Compound  Symmetry  Theory  Energy above the rivals' mixture by the RPA [meV per atom]
Mg2HgZnSe4  I-42m  the RPA on the rivals' mixture (on r²SCAN's orbitals)  25
Pt₂Ga₃  P3̄m1, no. 164  the RPA on the rivals' mixture (on r²SCAN's orbitals)  -5
Pt₆Cu₅As  Immm, no. 71  the RPA on the rivals' mixture (on r²SCAN's orbitals)  17
Sn₃Ge  P4̄m2, no. 115  the RPA on the rivals' mixture (on r²SCAN's orbitals)  -9
hafnium tritelluride (HfTe₃)  P2₁/m, no. 11  the RPA on the rivals' mixture (on r²SCAN's orbitals)  19
Mo₃B₂  P4/mbm, no. 127  the RPA on the rivals' mixture (on r²SCAN's orbitals)  14
KZnScTe₃  Cmcm, no. 63  the RPA on the rivals' mixture (on r²SCAN's orbitals)  21
Ti3SnO8  P2  the RPA on the rivals' mixture (on r²SCAN's orbitals)  5